Simulation summary

gas-phase ion-pair formation e⁻ + InMe(NMe2) → In(NMe2)⁺ + CH3⁻ + e⁻; PBE0-D3(BJ)//ωB97X-D3(BJ) (remark: not checked against measurements); thermochemical threshold at 0 K 7.63 eV
Ni(CO)<sub>3</sub> adsorbate on the Ni/Si-terminated NiSi(111) slab with a pre-existing Si adlayer of 5.2 atoms nm⁻², 1.16 nm² cell; optB88-vdW//rev-vdW-DF2 (remark: the same calculation in rev-vdW-DF2 missed its lab check on clean surfaces; an adsorbed state may be short-lived); ΔΔE_ads vs. clean surface (positive = weaker binding) 0.26 eV
Ru (bulk) (space group P63/mmc), etch reaction Ru(s) + 2 HCl(g) + 2 PMe3(g) → RuCl2(PMe3)2(g) + H2(g); r2SCAN+rVV10; energy of the overall reaction per atom removed -1.53 eV
2H-WSe<sub>2</sub> (space group P6<sub>3</sub>/mmc), antimony at the tungsten position (Sb<sub>W</sub>); DD-RSH-CAM (remark: this method missed its lab check on levels); 0–0 transition energy for electron capture starting from charge state 0 0.96 eV; relaxation energy for electron capture in charge state 0 0.05 eV; peak emission energy E<sub>em</sub> for electron capture at charge 0 (if radiative) 0.91 eV; emission FWHM at room temperature for electron capture in charge state 0 0.12 eV
*CH<sub>3</sub>OH → *CH<sub>2</sub>OH + *H over Mo(110); harmonic transition-state theory on r2SCAN+rVV10//rev-vdW-DF2 (remark: the same calculation in rev-vdW-DF2 missed its lab check on barriers); log10 of the forward rate constant in s⁻¹ at 200 °C 6.0; log10 of the forward rate constant in s⁻¹ at 300 °C 7.0; log10 of the forward rate constant in s⁻¹ at 400 °C 7.7; base-10 logarithm of the per-site reverse rate constant in s⁻¹ at 300 °C and unit coverages 0.9; common logarithm of the reaction probability per molecule striking the surface from the gas at 300 °C -1.0
interstitial H in amorphous In-Ga-Zn-O with an In:Ga:Zn atomic ratio of 3:2:1, mean over sites; HSE06 (relaxed in HSE06) (remark: a learned potential made the glass; not checked against measurements; only 14 of 32 sites gave a value; in r2SCAN it would probably ionise first at some sites; a larger cell would probably lower r2SCAN's barrier at some sites); lowest activation energy for one-step transfer of H from metal to oxygen forming OH, charge -1 0.93 eV
H-passivated Ge(110), reaction Si2H6(g) + H* → SiH3* + SiH4(g) (exchange with a surface group; the molecule's Si atom gives one of its own H atoms to the leaving group, and takes the surface's) at a surface Ge atom, 1.36 nm² cell; r2SCAN+rVV10; ZPE(TS) − ZPE(adsorbed state) -0.07 eV; zero-point energy correction to the transition-state energy relative to the separated reactants -0.05 eV; zero-point energy correction to the adsorption energy before reaction 0.03 eV; zero-point energy correction to the reaction energy from the separated reactants to the separated products 0.00 eV
Al<sub>0.25</sub>Ga<sub>0.75</sub>N capped with SiO<sub>2</sub> on its polar surfaces, Al atom (bonded to 4 N at 1.88 to 1.93 Å; 1.4 Å into the Al0.25Ga0.75N from the interface at the N face (000-1) of Al0.25Ga0.75N) in a stack; PBEsol ΔSCF on HSE06 geometries (remark: atoms' shifts narrowly missed their lab check; one small model of the interface; the frozen core made Al's shifts 12% off in test molecules); Al 2p XPS peak shift toward higher binding energy from the average position inside the Al<sub>0.25</sub>Ga<sub>0.75</sub>N 0.25 eV; ΔE<sub>B</sub>(Al 2p, initial state) relative to the Al<sub>0.25</sub>Ga<sub>0.75</sub>N interior mean 0.12 eV; final-state contribution to the Al 2p core-level shift relative to the mean line inside the Al<sub>0.25</sub>Ga<sub>0.75</sub>N 0.13 eV
single Cu adatom at an A-type step on Cu(111) with Ru in every other edge site; transition-state theory on PBEsol (remark: the same calculation in r2SCAN+rVV10 missed its lab check on barriers; the added element's arrangement is assumed; the prefactor is assumed, and may be tenfold off); frequency per pathway of exchange descent at the step edge at 25 °C 6.9e+09 s⁻¹; frequency per pathway of exchange descent at the step edge at 100 °C 2.1e+10 s⁻¹; frequency per pathway of exchange descent at the step edge at 250 °C 7.8e+10 s⁻¹
a-InGaZnO (In:Ga:Zn = 1:1:4), Zn atom (neighbours O at 1.95, 1.96 and 2.03 Å; H at 1.70 Å; nearest metal Zn at 2.68 Å; 1.7 Å from the defect) at interstitial H (charge -1; as H on metal; nearest metals Zn at 1.7 Å, In at 1.9 Å, Zn at 2.5 Å, In at 2.9 Å and Zn at 3.2 Å); LAK ΔSCF on r2SCAN geometries (remark: not checked against measurements; a learned potential made the glass; usually not the lowest form at this charge; without the cell's charged background, about 0.2 eV higher per unit of positive charge); Zn 2p core-level binding energy shift relative to the Zn average in the defect-free film 0.47 eV
glassy Al<sub>2</sub>O<sub>3</sub>, one Ne atom, at one cell's lowest site, centred 2.51 Å from the nearest atom of the undisturbed glass, closest contact Ne to O 2.60 Å; r2SCAN on r2SCAN+rVV10 geometries (remark: not checked against measurements; a learned potential made the glass); E(host + dissolved gas) − E(host) − E(free gas) 0.29 eV
Si (space group Fd-3m), F interstitial at the 30° Shockley partial dislocation, Burgers vector 1/6⟨112⟩, line along ⟨110⟩, glide plane (111), core structure: glide set, with its core atoms paired along the line, one defect per 15.4 Å of line; r2SCAN (remark: not checked against measurements); charge transition level ε(+1/-1) at the dislocation core, relative to the bulk VBM 0.27 eV; charge transition level ε(+1/-1) in the bulk, relative to the VBM 0.56 eV
zinc-blende InP (space group F-43m), interstitial oxygen (O<sub>i</sub>), neutral, 1e20 defects/cm³; PBEsol (partly with r2SCAN force constants) + T-matrix and Boltzmann transport (remark: the same calculation in r2SCAN missed its lab check; rough, as an atom is too loosely held to be harmonic); average phonon-defect scattering rate at 0.5 THz 0.069 ns⁻¹; average phonon-defect scattering rate at 1 THz 14 ns⁻¹; average phonon-defect scattering rate at 1.5 THz 40 ns⁻¹; average phonon-defect scattering rate at 2 THz 42 ns⁻¹; average phonon-defect scattering rate at 3 THz 6.9 ns⁻¹
gas-phase reaction CH3C(CH2)OH → CH2CCH2 + H2O; ωB97M(2)//PBE0-D3(BJ) (remark: not checked against measurements); reaction enthalpy at 298 K 123.2 kJ mol⁻¹
gas-phase reaction InMe2(NEtMe) → InMe(NEtMe) + Me; ωB97M(2)//PBE0-D3(BJ) (remark: not checked against measurements); reaction enthalpy for bond cleavage at 298 K 270.3 kJ mol⁻¹
the reaction NO* → N* + O* on Rh(111); harmonic transition-state theory on RPBE//rev-vdW-DF2; log10 of the forward rate constant in s⁻¹ at 200 °C -4.6; log10 of the forward rate constant in s⁻¹ at 300 °C -1.5; log10 of the forward rate constant in s⁻¹ at 400 °C 0.6; base-10 logarithm of the per-site reverse rate constant in s⁻¹ at 300 °C and unit coverages -7.4
Ta-segregated Ru(0001)/3C-SiC(111) coincidence interface, Si-terminated, one solute atom per 0.76 nm², matched at 4:3 surface cells, rotated by 30°, SiC strained by 1.4% and 1.4%; RPBE (remark: the same calculation in r2SCAN missed its lab check; an idealized interface, with no sites tried inside the SiC; a lower, rearranged form on a fracture surface isn't counted); Rice-Wang change in work of separation per solute atom, solute on the Ru fracture surface (negative if embrittling) 0.47 eV
polar orthorhombic HfO<sub>2</sub> (space group Pca2<sub>1</sub>), nitrogen at the oxygen position (N<sub>O</sub>), on the 4a site with 3 Hf + 1 O neighbours at a mean 2.21 Å; HSE06 (remark: not checked against measurements); emission FWHM at room temperature for electron capture in charge state 0 0.68 eV
one Pt atom on free-standing pristine monolayer 1H-MoS2, at 2% biaxial tension; HSE06+rVV10 on r2SCAN+rVV10 geometries (remark: the same calculation in r2SCAN+rVV10 missed its lab check); binding energy at the global-minimum site with respect to the free atom, positive if bound 3.02 eV; transition-state energy for penetration relative to the free atom -0.37 eV
an isolated pair of neutral N and Zr atoms, lowest electronic state found, relative to the separate atoms; scalar-relativistic LDA (remark: not checked against measurements); interatomic potential at 1 Å 32.38 eV; interatomic potential at 1.1 Å 14.98 eV; interatomic potential at 1.2 Å 4.722 eV; interatomic potential at 1.3 Å -1.387 eV; interatomic potential at 1.4 Å -4.975 eV; interatomic potential at 1.5 Å -6.946 eV
formation of Si(OH)<sub>3</sub>(OOH) and SiH<sub>3</sub>(OH) from H<sub>2</sub>O<sub>2</sub> and Si(OH)<sub>3</sub>(OSiH<sub>3</sub>) in aqueous solution, undissociated molecules at 1 mol/L in pure water, no explicit solvent; ωB97M-V/SMD//B3LYP-D4 (remark: checked against only a few measurements); reaction Gibbs energy Δ<sub>r</sub>G at 25 °C 28.5 kJ mol⁻¹; ΔE<sub>elec</sub> of reaction 32.0 kJ mol⁻¹
clean W(110) surface, reaction Mo(NMe2)4 → Mo(NMe2)3* + NMe2* (Mo(NMe2)4 = tetrakis(dimethylamido)molybdenum) at a full inhibitor layer of acetic acid (bound by AcOH → C2H3O2* + ½ H2; 7.4 per nm²), less one molecule per cell,, 1.48 nm² cell, gas at 10 Pa; transition-state theory on r2SCAN+rVV10 (remark: not checked against measurements; from a constrained structure, not a true saddle; the final products' energy is unknown; the inhibitors move aside, over an unknown barrier; with estimated vibrations); log10 of the net rate per site in s⁻¹ at 150 °C, for this reaction in the absence of competing ones -50.5; log10 of the net rate per site in s⁻¹ at 250 °C, for this reaction in the absence of competing ones -42.1; log10 of the net rate per site in s⁻¹ at 350 °C, for this reaction in the absence of competing ones -36.3
Nb-substituted 2H-WSe<sub>2</sub> (P63/mmc, 4.17% of W replaced, N_Nb = 6.7×10²⁰ cm⁻³), bulk layered crystal, periodic array of neutral dopants, at the undoped r2SCAN+rVV10 lattice, no spin-orbit coupling; LAK on r2SCAN+rVV10 geometries (remark: the same calculation in HSE06 missed its lab check); calculated band gap change of the undoped host at the same hole concentration in a jellium background 0.001 eV
reaction of adsorbed N,N'-dimethylacetamidinate with adsorbed H<sub>2</sub>O to give adsorbed N,N'-dimethylacetamidine and adsorbed OH on Ir(111), HMe-amd: N,N'-dimethylacetamidine, Me-amd: N,N'-dimethylacetamidinate; optB88-vdW//rev-vdW-DF2 (remark: the same calculation in rev-vdW-DF2 missed its lab check; the top lies below the separated reactants or products); activation barrier from reactants adsorbed at infinite separation 0.41 eV